DFT results

Co10 Fe1 Ga5 Mn4 (R-3m, No. 166) | r²SCAN | mean Bader basin volume (Mn): 10.4 Å³ | mean Bader basin volume (Fe): 10.6 Å³ | mean Bader basin volume (Co): 12.0 Å³ | mean Bader basin volume (Ga): 11.7 Å³
Hf1 Pd5 Sc2 (Pbam, No. 55) | r²SCAN | mean Bader basin volume (Sc): 10.4 Å³ | mean Bader basin volume (Hf): 13.1 Å³ | mean Bader basin volume (Pd): 20.4 Å³
Ce1 Cs1 Pd1 S3 (P2_1/m, No. 11) | r²SCAN+rVV10 | mean Bader basin volume (Cs): 36.8 Å³ | mean Bader basin volume (Ce): 18.6 Å³ | mean Bader basin volume (Pd): 18.5 Å³ | mean Bader basin volume (S): 30.0 Å³
Y2IrAu (P4/mmm) | r²SCAN | mean Bader basin volume (Y): 14.6 Å³ | mean Bader basin volume (Ir): 28.1 Å³ | mean Bader basin volume (Au): 28.7 Å³
Pd1 Pt6 Ta1 (P4/mmm, No. 123) | r²SCAN | mean Bader basin volume (Ta): 11.4 Å³ | mean Bader basin volume (Pd): 14.0 Å³ | mean Bader basin volume (Pt): 16.2 Å³
Sr5Pt19 (R-3m) | r²SCAN | mean Bader basin volume (Sr): 16.8 Å³ | mean Bader basin volume (Pt): 19.6 Å³
garnet-type Mn3Cr2Ge3O12 | r²SCAN+U | mean Bader basin volume (Mn): 10.2 Å³ | mean Bader basin volume (Cr): 7.5 Å³ | mean Bader basin volume (Ge): 7.8 Å³ | mean Bader basin volume (O): 12.5 Å³
K2 O21 V8 (C2/m, No. 12) | r²SCAN | mean Bader basin volume (K): 19.5 Å³ | mean Bader basin volume (V): 6.7 Å³ | mean Bader basin volume (O): 14.2 Å³
ScMgZrRu (P4mm) | r²SCAN | mean Bader basin volume (Sc): 12.9 Å³ | mean Bader basin volume (Mg): 12.7 Å³ | mean Bader basin volume (Zr): 25.6 Å³ | mean Bader basin volume (Ru): 28.7 Å³
Co5 O28 P8 (P-1, No. 2) | r²SCAN+U | mean Bader basin volume (Co): 9.1 Å³ | mean Bader basin volume (P): 2.9 Å³ | mean Bader basin volume (O): 16.3 Å³
Mg1 Nb2 Ru3 (P4/mmm, No. 123) | r²SCAN | mean Bader basin volume (Mg): 5.4 Å³ | mean Bader basin volume (Nb): 12.8 Å³ | mean Bader basin volume (Ru): 21.0 Å³
AsI3 (P-31m) | r²SCAN+rVV10 | mean Bader basin volume (As): 18.2 Å³ | mean Bader basin volume (I): 43.6 Å³
magnesium selenate (Pnma, No. 62) | r²SCAN | mean Bader basin volume (Mg): 4.9 Å³ | mean Bader basin volume (Se): 7.9 Å³ | mean Bader basin volume (O): 15.4 Å³
K2NaAlF6 (Fm-3m) | r²SCAN | mean Bader basin volume (K): 18.0 Å³ | mean Bader basin volume (Na): 7.4 Å³ | mean Bader basin volume (Al): 3.0 Å³ | mean Bader basin volume (F): 14.3 Å³
yttrium disilicide (P6/mmm, No. 191) | r²SCAN | mean Bader basin volume (Y): 15.5 Å³ | mean Bader basin volume (Si): 20.9 Å³
Ca1 Hf1 O7 Si2 (C2, No. 5) | r²SCAN | mean Bader basin volume (Ca): 12.1 Å³ | mean Bader basin volume (Hf): 10.2 Å³ | mean Bader basin volume (Si): 2.8 Å³ | mean Bader basin volume (O): 15.4 Å³
Mn2AuI8 (C2/m) | r²SCAN+U+rVV10 | mean Bader basin volume (Mn): 14.5 Å³ | mean Bader basin volume (Au): 26.8 Å³ | mean Bader basin volume (I): 44.9 Å³
C11H17NO4 (Cc, No. 9) | r²SCAN+rVV10 | mean Bader basin volume (C): 8.0 Å³ | mean Bader basin volume (H): 6.4 Å³ | mean Bader basin volume (O): 16.8 Å³ | mean Bader basin volume (N): 15.3 Å³
As1 Fe1 Mg1 (P4/nmm, No. 129) | r²SCAN | mean Bader basin volume (Mg): 6.0 Å³ | mean Bader basin volume (Fe): 13.6 Å³ | mean Bader basin volume (As): 29.0 Å³
Al3 Ba1 Ir2 (Cmcm, No. 63) | r²SCAN | mean Bader basin volume (Ba): 26.0 Å³ | mean Bader basin volume (Ir): 32.1 Å³ | mean Bader basin volume (Al): 9.4 Å³
Au2 In1 Zn2 (P4/mbm, No. 127) | r²SCAN | mean Bader basin volume (Au): 21.9 Å³ | mean Bader basin volume (Zn): 12.9 Å³ | mean Bader basin volume (In): 20.2 Å³
B2 Ir1 Pt3 (C2/m, No. 12) | r²SCAN | mean Bader basin volume (Ir): 15.9 Å³ | mean Bader basin volume (Pt): 16.7 Å³ | mean Bader basin volume (B): 5.8 Å³
Au8 Ba3 (Immm, No. 71) | r²SCAN | mean Bader basin volume (Ba): 26.4 Å³ | mean Bader basin volume (Au): 26.9 Å³
BaMg4 (I4/mmm) | r²SCAN | mean Bader basin volume (Ba): 31.8 Å³ | mean Bader basin volume (Mg): 29.6 Å³